Relaxed structures from a DFT study of Ru on Ti's site at the I2 stacking fault on (0001) in Ti (P63/mmc)

They can include metastable forms and reference structures, such as a clean host or a free molecule. Learned potentials proposed many of the starting structures, and made any amorphous part.

A guest at one site (RuTi119), relaxed in r2SCAN:
120
Lattice="8.8077 -5.0851 0 0 10.1703 0 -1.468 -0.8475 23.2781" pbc="T T T"
Ti 5.9 -3.391 2.289
Ti 1.495 -0.847 2.278
Ti 4.423 -0.824 2.297
Ti 7.343 -0.847 2.296
Ti 0.014 1.718 2.278
Ti 2.94 1.697 2.276
Ti 5.904 1.696 2.298
Ti 1.497 4.242 2.297
Ti 7.34 4.238 2.288
Ti 4.421 4.265 2.298
Ti 0.013 6.805 2.289
Ti 2.938 6.783 2.296
Ti 4.425 -2.538 4.596
Ti 7.362 -2.525 4.62
Ti 0.014 0.008 4.618
Ti 2.953 0.011 4.606
Ti 5.899 0.017 4.633
Ti 1.486 2.552 4.606
Ti 4.43 2.557 4.584
Ti 7.363 2.571 4.63
Ti 0.014 5.101 4.596
Ti 2.964 5.101 4.633
Ti 5.908 5.091 4.63
Ti 1.494 7.638 4.62
Ti 5.872 -3.363 6.938
Ti 4.438 -0.864 6.934
Ti 1.458 -0.789 6.909
Ti 0.045 1.657 6.909
Ti 3.025 1.747 6.888
Ti 1.471 4.275 6.934
Ti 0.023 6.767 6.938
Ti 7.401 -0.843 6.965
Ti 5.891 1.732 6.965
Ti 4.445 4.236 6.965
Ti 7.427 4.288 6.998
Ti 2.971 6.831 6.965
Ru -0.011 -0.007 9.161
Ti 3.019 -0.009 9.198
Ti 1.501 2.619 9.198
Ti 4.445 -2.557 9.306
Ti 7.415 -2.597 9.265
Ti 5.904 -0.018 9.274
Ti 4.395 2.537 9.29
Ti 7.306 2.524 9.284
Ti 0.008 5.128 9.306
Ti 2.936 5.122 9.274
Ti 5.839 5.066 9.284
Ti 1.458 7.721 9.265
Ti 1.317 0.76 11.312
Ti 7.279 -4.268 11.611
Ti 2.967 -1.732 11.634
Ti 5.901 -1.731 11.6
Ti 4.332 0.788 11.59
Ti 7.29 0.862 11.637
Ti -0.016 3.435 11.634
Ti 2.849 3.357 11.59
Ti 4.392 5.882 11.637
Ti 1.451 5.976 11.6
Ti -0.057 8.438 11.611
Ti 5.771 3.332 11.658
Ti 5.867 -3.403 13.937
Ti 1.439 -0.827 13.857
Ti 0.003 1.659 13.857
Ti 2.864 1.654 13.881
Ti 7.296 4.213 13.913
Ti -0.014 6.783 13.937
Ti 4.409 -0.873 13.963
Ti 7.315 -0.872 13.963
Ti 5.826 1.683 13.964
Ti 4.371 4.204 13.964
Ti 1.449 4.255 13.963
Ti 2.903 6.771 13.963
Ti 1.45 0.837 16.237
Ti 7.334 -4.241 16.268
Ti 2.908 -1.695 16.271
Ti 5.849 -1.704 16.289
Ti 4.379 0.845 16.267
Ti 7.325 0.838 16.272
Ti -0.014 3.366 16.271
Ti 2.921 3.37 16.267
Ti 5.865 3.386 16.297
Ti 1.449 5.918 16.289
Ti 4.388 5.924 16.272
Ti -0.006 8.472 16.268
Ti 5.867 -3.403 18.591
Ti 1.46 -0.851 18.582
Ti 7.339 -0.853 18.589
Ti 4.391 -0.85 18.598
Ti -0.008 1.69 18.582
Ti 2.927 1.69 18.578
Ti 5.86 1.684 18.595
Ti 1.459 4.227 18.598
Ti 4.388 4.234 18.595
Ti 7.338 4.237 18.587
Ti -0.014 6.782 18.591
Ti 2.931 6.782 18.589
Ti 7.34 -4.243 20.919
Ti 2.935 -1.701 20.922
Ti 5.877 -1.691 20.919
Ti 7.339 0.839 20.918
Ti 1.474 0.851 20.909
Ti 4.396 0.851 20.921
Ti -0.006 3.392 20.922
Ti 2.936 3.382 20.921
Ti 5.879 3.394 20.92
Ti 1.474 5.935 20.919
Ti 4.397 5.936 20.918
Ti -0.005 8.478 20.919
Ti 5.877 -3.384 23.235
Ti 1.477 -0.842 23.233
Ti 4.412 -0.843 23.242
Ti 0.009 1.7 23.233
Ti 2.945 1.7 23.249
Ti 5.88 1.7 23.237
Ti 1.476 4.243 23.242
Ti 4.412 4.242 23.237
Ti 0.008 6.782 23.235
Ti 2.941 -3.385 23.252
Ti -1.461 -0.843 23.256
Ti -1.461 4.24 23.252

A guest at one site (RuTi119), relaxed in r2SCAN:
120
Lattice="8.8077 -5.0851 0 0 10.1703 0 -1.468 -0.8475 23.2781" pbc="T T T"
Ti 5.872 -3.393 2.299
Ti 7.345 -0.851 2.267
Ti 1.482 -0.838 2.308
Ti 4.403 -0.844 2.285
Ti 0.015 1.703 2.308
Ti 2.949 1.703 2.329
Ti 5.867 1.708 2.299
Ti 1.47 4.235 2.285
Ti 4.413 4.227 2.299
Ti 7.355 4.246 2.3
Ti -0.002 6.782 2.299
Ti 2.935 6.786 2.267
Ti 4.395 -2.536 4.588
Ti 7.343 -2.537 4.601
Ti 0.006 0.003 4.626
Ti 2.976 0.036 4.645
Ti 5.909 -0.023 4.57
Ti 4.363 2.519 4.64
Ti 7.329 2.542 4.617
Ti 1.519 2.559 4.645
Ti 0.001 5.074 4.588
Ti 2.935 5.128 4.57
Ti 5.866 5.076 4.617
Ti 1.474 7.628 4.601
Ti 5.833 -3.393 6.926
Ti 1.423 -0.885 6.917
Ti 4.453 -0.868 6.921
Ti 7.348 -0.843 6.939
Ru 2.461 1.421 6.945
Ti 5.77 1.613 6.916
Ti -0.055 1.675 6.917
Ti 4.282 4.19 6.916
Ti 7.277 4.201 6.928
Ti 1.475 4.29 6.921
Ti -0.022 6.749 6.926
Ti 2.944 6.785 6.939
Ti 0.011 0.007 9.224
Ti 2.966 0.001 9.198
Ti 4.394 2.537 9.231
Ti 7.319 2.526 9.236
Ti 1.484 2.568 9.198
Ti 5.847 5.076 9.236
Ti 7.349 -2.551 9.262
Ti 4.417 -2.523 9.281
Ti 5.919 -0.018 9.289
Ti 0.024 5.087 9.281
Ti 2.944 5.135 9.289
Ti 1.466 7.64 9.262
Ti 1.491 0.861 11.548
Ti 7.348 -4.243 11.597
Ti 2.949 -1.677 11.585
Ti 5.889 -1.693 11.634
Ti 4.405 0.849 11.572
Ti 7.358 0.866 11.621
Ti 0.022 3.392 11.585
Ti 2.938 3.391 11.572
Ti 5.856 3.381 11.575
Ti 1.478 5.946 11.634
Ti 4.429 5.94 11.621
Ti -0.001 8.486 11.597
Ti 1.475 -0.839 13.927
Ti 4.41 -0.834 13.942
Ti 0.011 1.696 13.927
Ti 2.946 1.701 13.925
Ti 5.875 1.697 13.941
Ti 1.482 4.236 13.942
Ti 4.407 4.239 13.941
Ti 7.342 4.239 13.936
Ti 5.892 -3.391 13.957
Ti 7.365 -0.839 13.951
Ti 0.009 6.798 13.957
Ti 2.956 6.798 13.951
Ti 7.353 -4.234 16.278
Ti 2.942 -1.689 16.274
Ti 5.88 -1.687 16.277
Ti 1.48 0.854 16.265
Ti 4.411 0.856 16.276
Ti 7.347 0.853 16.282
Ti 0.009 3.392 16.274
Ti 2.947 3.392 16.276
Ti 5.883 3.397 16.27
Ti 1.479 5.936 16.277
Ti 4.412 5.936 16.282
Ti 0.009 8.485 16.278
Ti 5.881 -3.382 18.597
Ti 1.475 -0.837 18.591
Ti 4.415 -0.844 18.592
Ti 7.345 -0.846 18.597
Ti 0.012 1.696 18.591
Ti 2.938 1.696 18.596
Ti 5.878 1.704 18.594
Ti 1.477 4.246 18.592
Ti 4.415 4.239 18.594
Ti 7.342 4.239 18.595
Ti 0.012 6.784 18.597
Ti 2.94 6.784 18.597
Ti 7.348 -4.233 20.921
Ti 2.941 -1.688 20.918
Ti 5.876 -1.694 20.926
Ti 1.474 0.851 20.932
Ti 4.412 0.853 20.92
Ti 7.345 0.854 20.922
Ti 0.008 3.391 20.918
Ti 2.945 3.395 20.92
Ti 5.88 3.395 20.928
Ti 1.471 5.936 20.926
Ti 4.412 5.934 20.922
Ti 0.008 8.48 20.921
Ti 2.95 -3.383 23.236
Ti 5.881 -3.399 23.246
Ti -1.457 -0.841 23.248
Ti 1.47 -0.849 23.244
Ti 4.404 -0.838 23.236
Ti 0 1.697 23.244
Ti 2.941 1.698 23.248
Ti 5.874 1.695 23.247
Ti -1.455 4.247 23.236
Ti 1.477 4.233 23.236
Ti 4.405 4.239 23.247
Ti -0.003 6.792 23.246

A guest at one site (RuTi119), relaxed in r2SCAN:
120
Lattice="8.8077 -5.0851 0 0 10.1703 0 -1.468 -0.8475 23.2781" pbc="T T T"
Ru 2.941 1.698 1.818
Ti 5.871 -3.39 2.306
Ti 7.373 -0.865 2.282
Ti 1.42 -0.82 2.3
Ti 4.451 -0.822 2.301
Ti 0 1.64 2.3
Ti 5.87 1.641 2.301
Ti 7.308 4.219 2.281
Ti 1.514 4.266 2.301
Ti 4.356 4.263 2.301
Ti 0 6.78 2.306
Ti 2.937 6.818 2.282
Ti 2.936 0.051 4.518
Ti 1.513 2.517 4.518
Ti 4.361 2.518 4.522
Ti 4.395 -2.53 4.599
Ti 7.355 -2.541 4.597
Ti -0.037 -0.021 4.619
Ti 5.908 -0.022 4.62
Ti 7.325 2.543 4.597
Ti 0.007 5.071 4.599
Ti 2.935 5.128 4.62
Ti 5.865 5.072 4.597
Ti 1.477 7.64 4.597
Ti 2.934 1.694 6.845
Ti 5.872 -3.391 6.913
Ti 1.488 -0.841 6.913
Ti 4.383 -0.84 6.914
Ti 7.335 -0.846 6.938
Ti 0.015 1.709 6.913
Ti 5.856 1.708 6.914
Ti 1.464 4.216 6.914
Ti 4.407 4.217 6.914
Ti 7.341 4.239 6.937
Ti 0 6.781 6.913
Ti 2.935 6.776 6.938
Ti 2.935 0.003 9.249
Ti 1.47 2.54 9.249
Ti 4.401 2.541 9.249
Ti 4.408 -2.54 9.258
Ti 7.339 -2.547 9.258
Ti -0.001 -0.001 9.262
Ti 5.872 -0.001 9.265
Ti 7.338 2.537 9.258
Ti 0.004 5.088 9.258
Ti 2.935 5.086 9.265
Ti 5.866 5.086 9.258
Ti 1.463 7.63 9.258
Ti 7.34 -4.238 11.609
Ti 2.938 -1.691 11.607
Ti 5.873 -1.695 11.613
Ti 1.468 0.848 11.609
Ti 4.405 0.848 11.607
Ti 7.341 0.848 11.611
Ti 0.004 3.39 11.607
Ti 2.937 3.391 11.607
Ti 5.869 3.389 11.61
Ti 1.469 5.934 11.613
Ti 4.405 5.934 11.611
Ti 0 8.476 11.609
Ti 1.469 -0.85 13.949
Ti -0.002 1.697 13.949
Ti 2.939 1.697 13.946
Ti 5.872 -3.392 13.953
Ti 4.402 -0.846 13.951
Ti 7.344 -0.846 13.952
Ti 5.872 1.693 13.951
Ti 1.469 4.236 13.951
Ti 4.402 4.239 13.951
Ti 7.342 4.239 13.952
Ti -0.002 6.782 13.953
Ti 2.939 6.783 13.952
Ti 7.34 -4.239 16.287
Ti 2.937 -1.695 16.287
Ti 5.873 -1.695 16.285
Ti 1.469 0.848 16.283
Ti 4.404 0.848 16.287
Ti 7.34 0.847 16.291
Ti 0 3.391 16.287
Ti 2.936 3.39 16.287
Ti 5.872 3.39 16.285
Ti 1.469 5.934 16.285
Ti 4.403 5.933 16.291
Ti -0.001 8.476 16.287
Ti 5.871 -3.386 18.605
Ti 4.409 -0.85 18.606
Ti 1.468 -0.843 18.6
Ti 7.335 -0.85 18.607
Ti 0.004 1.693 18.6
Ti 2.932 1.693 18.601
Ti 5.872 1.699 18.605
Ti 1.468 4.243 18.606
Ti 4.408 4.236 18.605
Ti 7.335 4.235 18.608
Ti 0.003 6.777 18.605
Ti 2.932 6.777 18.607
Ti 7.337 -4.238 20.926
Ti 2.938 -1.696 20.926
Ti 5.876 -1.698 20.943
Ti 1.466 0.846 20.922
Ti 4.408 0.846 20.925
Ti 7.34 0.848 20.937
Ti 0 3.392 20.926
Ti 2.936 3.394 20.925
Ti 5.865 3.386 20.943
Ti 1.467 5.938 20.943
Ti 4.405 5.932 20.937
Ti -0.002 8.473 20.926
Ti 2.952 -3.382 23.257
Ti 5.871 -3.408 23.259
Ti 1.467 -0.863 23.26
Ti 4.416 -0.854 23.253
Ti -0.014 1.702 23.26
Ti 2.95 1.703 23.256
Ti 5.872 1.676 23.259
Ti -1.453 4.247 23.257
Ti 4.388 4.247 23.259
Ti 7.326 4.229 23.251
Ti 1.468 4.251 23.253
Ti -0.016 6.788 23.259

A guest at one site (RuTi119), relaxed in r2SCAN:
120
Lattice="8.8077 -5.0851 0 0 10.1703 0 -1.468 -0.8475 23.2781" pbc="T T T"
Ru -0.001 -0.001 0.425
Ti 5.862 -3.385 2.261
Ti 1.484 -0.856 2.258
Ti 7.322 -0.857 2.256
Ti 4.405 -0.828 2.256
Ti 0.001 1.713 2.258
Ti 2.946 1.701 2.262
Ti 5.889 1.684 2.256
Ti 1.485 4.229 2.256
Ti 7.324 4.228 2.258
Ti 4.403 4.257 2.256
Ti 0 6.769 2.261
Ti 2.919 6.77 2.256
Ti 4.398 -2.54 4.567
Ti 7.337 -2.541 4.588
Ti 0 0 4.59
Ti 2.938 0.001 4.588
Ti 5.871 0 4.576
Ti 1.47 2.544 4.588
Ti 4.409 2.545 4.567
Ti 7.339 2.539 4.588
Ti -0.001 5.079 4.567
Ti 2.935 5.085 4.576
Ti 5.868 5.086 4.588
Ti 1.467 7.624 4.588
Ti 5.866 -3.387 6.914
Ti 4.403 -0.854 6.914
Ti 1.462 -0.845 6.92
Ti 7.344 -0.845 6.914
Ti -0.001 1.689 6.92
Ti 2.941 1.698 6.914
Ti 5.866 1.698 6.914
Ti 1.462 4.24 6.914
Ti 4.403 4.231 6.914
Ti 7.345 4.24 6.92
Ti -0.001 6.773 6.914
Ti 2.94 6.783 6.914
Ti 4.402 -2.542 9.259
Ti 7.338 -2.542 9.258
Ti -0.001 -0.001 9.261
Ti 2.936 0 9.258
Ti 5.871 -0.001 9.252
Ti 1.468 2.543 9.258
Ti 4.404 2.543 9.259
Ti 7.339 2.542 9.257
Ti 0 5.083 9.259
Ti 2.935 5.085 9.252
Ti 5.871 5.085 9.257
Ti 1.468 7.626 9.258
Ti 7.339 -4.238 11.613
Ti 2.935 -1.695 11.611
Ti 5.873 -1.693 11.609
Ti 1.47 0.849 11.608
Ti 4.404 0.847 11.609
Ti 7.34 0.847 11.606
Ti 0 3.39 11.611
Ti 2.936 3.39 11.609
Ti 5.875 3.392 11.611
Ti 1.47 5.933 11.609
Ti 4.404 5.933 11.606
Ti -0.001 8.475 11.613
Ti 5.873 -3.391 13.949
Ti 7.34 -0.845 13.95
Ti 5.873 1.697 13.949
Ti 4.407 4.238 13.949
Ti 0 6.782 13.949
Ti 2.938 6.78 13.95
Ti 1.467 -0.847 13.95
Ti 4.404 -0.847 13.953
Ti -0.001 1.694 13.95
Ti 2.935 1.695 13.95
Ti 1.469 4.238 13.953
Ti 7.34 4.238 13.956
Ti 7.34 -4.243 16.296
Ti 2.933 -1.687 16.286
Ti 5.867 -1.702 16.286
Ti 1.464 0.845 16.282
Ti 4.413 0.847 16.286
Ti 7.34 0.854 16.28
Ti 0.006 3.383 16.286
Ti 2.94 3.399 16.286
Ti 5.877 3.393 16.296
Ti 1.459 5.932 16.286
Ti 4.41 5.93 16.28
Ti -0.005 8.478 16.296
Ti 5.891 -3.398 18.607
Ti 1.452 -0.861 18.607
Ti 4.404 -0.848 18.609
Ti 7.34 -0.844 18.579
Ti -0.019 1.688 18.607
Ti 2.933 1.693 18.579
Ti 5.869 1.715 18.607
Ti 1.468 4.238 18.609
Ti 4.42 4.225 18.607
Ti 0.003 6.801 18.607
Ti 2.939 6.778 18.579
Ti 7.34 4.238 18.67
Ti 2.92 -1.697 20.916
Ti 5.881 -1.708 20.915
Ti 7.34 0.805 20.891
Ti 1.505 0.869 20.892
Ti 4.41 0.862 20.915
Ti -0.01 3.378 20.916
Ti 2.951 3.388 20.915
Ti 1.462 5.947 20.915
Ti 4.367 5.954 20.891
Ti 7.339 -4.288 20.99
Ti 5.915 3.415 20.988
Ti -0.044 8.5 20.99
Ti 5.828 -3.417 23.213
Ti 7.339 -0.882 23.234
Ti 1.466 -0.795 23.213
Ti 4.404 -0.848 23.209
Ti 0.044 1.667 23.213
Ti 2.966 1.712 23.234
Ti 5.918 1.672 23.213
Ti 1.468 4.238 23.209
Ti 4.407 4.289 23.213
Ti -0.046 6.756 23.213
Ti 2.905 6.797 23.234

A guest at one site (RuTi119), relaxed in r2SCAN:
120
Lattice="8.8077 -5.0851 0 0 10.1703 0 -1.468 -0.8475 23.2781" pbc="T T T"
Ti 5.876 -3.44 2.293
Ti 1.46 -0.89 2.304
Ti 4.451 -0.834 2.295
Ti 7.312 -0.829 2.296
Ti 5.877 1.646 2.295
Ti 0.049 1.694 2.303
Ti 2.908 1.715 2.293
Ti 1.469 4.178 2.304
Ti 4.463 4.253 2.303
Ti 7.325 4.266 2.304
Ti 0.049 6.794 2.293
Ti 2.901 6.809 2.304
Ti 4.422 -2.55 4.562
Ti 7.369 -2.546 4.572
Ti 0.008 -0.006 4.65
Ti 2.935 -0.026 4.573
Ti 4.404 2.528 4.562
Ti 7.334 2.554 4.571
Ti 0.003 5.089 4.562
Ti 2.944 5.079 4.565
Ti 5.879 -0.007 4.686
Ti 1.455 2.513 4.701
Ti 5.909 5.073 4.699
Ti 1.466 7.651 4.7
Ti 5.856 -3.274 6.907
Ti 4.3 -0.891 6.937
Ti 7.434 -0.931 6.936
Ti 3.061 1.648 6.907
Ti 5.902 1.802 6.935
Ti 4.331 4.186 6.916
Ti 1.476 4.324 6.916
Ti -0.088 6.691 6.906
Ti 3.024 6.726 6.916
Ti 1.46 -0.697 7.013
Ti -0.122 1.598 7.013
Ti 7.49 4.164 7.011
Ti 1.527 2.559 9.148
Ti 5.837 5.112 9.146
Ti 1.47 7.565 9.144
Ti 5.879 -0.006 9.179
Ti 7.312 -2.557 9.294
Ti 4.371 -2.528 9.29
Ti 2.948 0.028 9.295
Ti 7.372 2.51 9.292
Ti 4.449 2.56 9.29
Ti 0.009 5.034 9.29
Ti 2.944 5.079 9.268
Ru 0.005 -0.003 9.593
Ti 7.335 -4.276 11.565
Ti 2.96 -1.714 11.618
Ti 5.904 -1.696 11.59
Ti 4.406 0.826 11.589
Ti 1.457 0.873 11.566
Ti 7.336 0.86 11.59
Ti 0.016 3.407 11.615
Ti 2.902 3.363 11.571
Ti 5.864 3.379 11.615
Ti 4.456 5.904 11.569
Ti 1.482 5.976 11.569
Ti 0.049 8.483 11.555
Ti 5.884 -3.398 13.927
Ti 4.419 -0.853 13.945
Ti 1.474 -0.843 13.911
Ti 7.351 -0.847 13.949
Ti 0.005 1.686 13.909
Ti 2.941 1.69 13.927
Ti 1.48 4.239 13.941
Ti 4.41 4.235 13.935
Ti 7.359 4.23 13.91
Ti 0.014 6.784 13.92
Ti 2.95 6.77 13.939
Ti 5.876 1.688 13.95
Ti 7.359 -4.24 16.269
Ti 2.949 -1.694 16.275
Ti 5.873 -1.695 16.275
Ti 1.469 0.848 16.27
Ti 4.412 0.836 16.276
Ti 7.36 0.847 16.273
Ti 0.011 3.371 16.276
Ti 2.957 3.39 16.27
Ti 5.879 3.396 16.275
Ti 1.469 5.932 16.27
Ti 4.412 5.922 16.27
Ti 0.009 8.463 16.269
Ti 5.882 -3.396 18.582
Ti 1.477 -0.851 18.58
Ti 4.412 -0.853 18.609
Ti 7.35 -0.853 18.588
Ti 0.008 1.689 18.603
Ti 2.943 1.691 18.584
Ti 5.881 1.692 18.586
Ti 1.478 4.233 18.586
Ti 4.412 4.232 18.607
Ti 7.351 4.234 18.583
Ti 0.01 6.776 18.604
Ti 2.944 6.775 18.587
Ti 7.329 -4.25 20.924
Ti 2.924 -1.708 20.925
Ti 5.898 -1.714 20.925
Ti 1.493 0.829 20.922
Ti 7.33 0.835 20.923
Ti 4.416 0.864 20.924
Ti 0.014 3.405 20.926
Ti 2.925 3.379 20.925
Ti 5.898 3.373 20.925
Ti 1.493 5.913 20.925
Ti 4.416 5.949 20.922
Ti 0.012 8.491 20.923
Ti 4.413 -0.853 23.221
Ti 0.007 1.689 23.223
Ti 2.943 1.691 23.249
Ti 4.414 4.231 23.223
Ti 0.009 6.777 23.222
Ti 5.88 -3.397 23.26
Ti 1.475 -0.852 23.261
Ti 5.881 1.691 23.261
Ti -1.458 4.232 23.25
Ti 1.477 4.233 23.267
Ti 2.944 6.772 23.25
Ti -1.459 9.317 23.256

A guest at one site (RuTi119), relaxed in r2SCAN:
120
Lattice="8.8077 -5.0851 0 0 10.1703 0 -1.468 -0.8475 23.2781" pbc="T T T"
Ti 5.87 -3.376 2.298
Ti 1.483 -0.836 2.299
Ti 4.389 -0.837 2.298
Ti 7.345 -0.839 2.267
Ti 0.002 1.707 2.283
Ti 2.936 1.69 2.328
Ti 5.87 1.708 2.283
Ti 1.47 4.233 2.306
Ti 4.402 4.233 2.306
Ti 7.335 4.246 2.267
Ti 0.002 6.795 2.298
Ti 2.936 6.774 2.3
Ti 4.399 -2.523 4.616
Ti 7.35 -2.527 4.589
Ti -0.039 -0.009 4.569
Ti 5.909 -0.009 4.568
Ti 2.936 0.06 4.643
Ti 1.478 2.501 4.641
Ti 4.392 2.502 4.643
Ti 7.328 2.557 4.588
Ti -0.003 5.091 4.6
Ti 2.935 5.089 4.625
Ti 5.874 5.091 4.6
Ti 1.472 7.649 4.616
Ti 5.887 -3.349 6.925
Ti 7.339 -0.845 6.938
Ti 1.445 -0.714 6.916
Ti 4.427 -0.717 6.916
Ti -0.039 1.672 6.92
Ti 5.908 1.671 6.92
Ru 2.934 2.256 6.946
Ti 7.338 4.239 6.938
Ti 1.456 4.302 6.916
Ti 4.414 4.303 6.916
Ti -0.017 6.823 6.925
Ti 2.935 6.862 6.927
Ti 4.408 -2.506 9.236
Ti 2.934 0.026 9.225
Ti 1.452 2.528 9.2
Ti 4.419 2.529 9.201
Ti 2.934 5.085 9.223
Ti 1.461 7.664 9.237
Ti 7.348 -2.552 9.278
Ti -0.039 -0.02 9.288
Ti 5.909 -0.021 9.289
Ti 7.327 2.533 9.278
Ti 0.011 5.092 9.263
Ti 5.858 5.09 9.263
Ti 2.936 3.379 11.547
Ti 7.333 -4.239 11.63
Ti 2.936 -1.663 11.571
Ti 5.866 -1.705 11.623
Ti 7.348 0.847 11.631
Ti 1.471 0.859 11.573
Ti 4.403 0.86 11.572
Ti 0.009 3.384 11.585
Ti 5.863 3.384 11.588
Ti 1.478 5.942 11.599
Ti 4.395 5.941 11.598
Ti 0.006 8.465 11.62
Ti 1.471 -0.84 13.94
Ti 4.4 -0.837 13.94
Ti 0.005 1.697 13.941
Ti 2.939 1.701 13.925
Ti 5.867 1.694 13.941
Ti 1.475 4.238 13.925
Ti 4.396 4.242 13.927
Ti 2.939 6.795 13.936
Ti 5.864 -3.396 13.955
Ti 7.348 -0.855 13.952
Ti 7.337 4.23 13.951
Ti 0.007 6.778 13.956
Ti 7.341 -4.233 16.279
Ti 2.935 -1.693 16.273
Ti 5.871 -1.692 16.277
Ti 1.471 0.849 16.271
Ti 4.403 0.851 16.275
Ti 7.337 0.852 16.281
Ti 0.005 3.395 16.274
Ti 2.936 3.392 16.268
Ti 5.869 3.393 16.27
Ti 1.472 5.931 16.273
Ti 4.403 5.933 16.278
Ti 0.004 8.48 16.281
Ti 5.872 -3.384 18.597
Ti 1.47 -0.839 18.597
Ti 4.406 -0.845 18.592
Ti 7.339 -0.846 18.595
Ti 0.004 1.697 18.591
Ti 2.933 1.7 18.591
Ti 5.872 1.702 18.595
Ti 1.471 4.245 18.593
Ti 4.405 4.239 18.592
Ti 7.337 4.24 18.592
Ti 0.004 6.781 18.596
Ti 2.933 6.784 18.594
Ti 7.344 -4.233 20.919
Ti 2.937 -1.692 20.92
Ti 5.873 -1.686 20.924
Ti 1.469 0.854 20.93
Ti 4.4 0.852 20.918
Ti 7.344 0.852 20.923
Ti 0.001 3.393 20.92
Ti 2.937 3.393 20.92
Ti 5.871 3.399 20.922
Ti 1.468 5.937 20.926
Ti 4.401 5.937 20.922
Ti 0 8.478 20.92
Ti 2.937 -3.38 23.246
Ti 5.87 -3.393 23.236
Ti -1.46 -0.841 23.236
Ti 1.468 -0.84 23.247
Ti 4.397 -0.84 23.236
Ti -0.001 1.706 23.243
Ti 2.937 1.706 23.245
Ti 5.873 1.693 23.235
Ti -1.456 4.246 23.245
Ti 1.468 4.238 23.246
Ti 4.394 4.246 23.245
Ti 0 6.791 23.247

A guest at one site (RuTi119), relaxed in r2SCAN:
120
Lattice="8.8077 -5.0851 0 0 10.1703 0 -1.468 -0.8475 23.2781" pbc="T T T"
Ti 0.001 0.001 0.012
Ti 5.847 -3.366 2.252
Ti 1.427 -0.862 2.324
Ti 7.352 -0.858 2.263
Ti 4.407 -0.84 2.284
Ti -0.033 1.668 2.324
Ti 2.926 1.69 2.305
Ti 5.895 1.707 2.307
Ti 1.476 4.237 2.284
Ti 4.425 4.252 2.307
Ti 7.385 4.264 2.306
Ti 0.008 6.747 2.252
Ti 2.933 6.796 2.263
Ti 4.403 -2.547 4.589
Ti 7.303 -2.522 4.592
Ti 3.008 0.026 4.594
Ti 5.916 -0.001 4.59
Ru 0.479 0.277 4.593
Ti 1.526 2.592 4.594
Ti 4.455 2.572 4.587
Ti 7.468 2.61 4.591
Ti -0.005 5.087 4.589
Ti 2.957 5.124 4.59
Ti 5.994 5.163 4.591
Ti 1.467 7.586 4.592
Ti 5.841 -3.365 6.945
Ti 1.424 -0.865 6.866
Ti 7.354 -0.858 6.934
Ti 4.406 -0.849 6.916
Ti -0.037 1.666 6.866
Ti 2.924 1.688 6.883
Ti 5.887 1.703 6.884
Ti 1.468 4.241 6.916
Ti 4.419 4.247 6.884
Ti 7.379 4.261 6.887
Ti 0.006 6.741 6.945
Ti 2.934 6.798 6.934
Ti 0.002 0.001 9.192
Ti 2.923 -0.007 9.237
Ti 5.889 0.01 9.24
Ti 1.455 2.535 9.237
Ti 4.397 2.539 9.221
Ti 7.335 2.546 9.24
Ti 2.953 5.095 9.24
Ti 5.873 5.08 9.24
Ti 4.412 -2.53 9.276
Ti 7.355 -2.543 9.262
Ti 0.015 5.086 9.276
Ti 1.475 7.641 9.262
Ti 7.344 -4.238 11.597
Ti 2.944 -1.685 11.611
Ti 5.885 -1.683 11.611
Ti 1.474 0.851 11.583
Ti 4.408 0.851 11.585
Ti 7.35 0.854 11.603
Ti 0.013 3.393 11.611
Ti 2.941 3.392 11.585
Ti 5.87 3.389 11.587
Ti 1.485 5.938 11.611
Ti 4.415 5.938 11.603
Ti 0.002 8.479 11.597
Ti 5.882 -3.386 13.942
Ti 1.471 -0.841 13.937
Ti 4.412 -0.837 13.945
Ti 7.352 -0.841 13.946
Ti 0.007 1.694 13.937
Ti 2.941 1.698 13.93
Ti 5.875 1.699 13.936
Ti 1.481 4.24 13.945
Ti 4.408 4.238 13.936
Ti 7.342 4.239 13.935
Ti 0.008 6.788 13.942
Ti 2.947 6.787 13.946
Ti 7.349 -4.235 16.277
Ti 2.942 -1.69 16.279
Ti 5.878 -1.691 16.277
Ti 1.478 0.853 16.273
Ti 4.41 0.854 16.276
Ti 7.345 0.853 16.274
Ti 0.007 3.393 16.279
Ti 2.944 3.392 16.276
Ti 5.88 3.395 16.276
Ti 1.475 5.936 16.277
Ti 4.411 5.935 16.274
Ti 0.006 8.482 16.277
Ti 5.879 -3.387 18.592
Ti 1.473 -0.841 18.594
Ti 4.411 -0.842 18.596
Ti 7.347 -0.845 18.593
Ti 0.008 1.696 18.594
Ti 2.94 1.697 18.597
Ti 5.876 1.699 18.592
Ti 1.476 4.241 18.596
Ti 4.409 4.239 18.592
Ti 7.344 4.24 18.601
Ti 0.007 6.785 18.592
Ti 2.942 6.786 18.593
Ti 7.349 -4.234 20.921
Ti 2.939 -1.685 20.923
Ti 5.873 -1.693 20.919
Ti 1.472 0.85 20.93
Ti 4.409 0.855 20.927
Ti 7.342 0.853 20.912
Ti 0.01 3.388 20.923
Ti 2.945 3.391 20.927
Ti 5.882 3.396 20.927
Ti 1.47 5.933 20.919
Ti 4.41 5.932 20.912
Ti 0.007 8.482 20.921
Ti 2.945 -3.379 23.222
Ti 5.883 -3.393 23.232
Ti 4.411 -0.836 23.248
Ti 5.874 1.707 23.244
Ti -1.454 4.24 23.222
Ti 1.481 4.238 23.248
Ti 4.415 4.233 23.244
Ti 0.003 6.792 23.232
Ti 1.462 -0.854 23.254
Ti -0.009 1.693 23.254
Ti 2.933 1.693 23.26
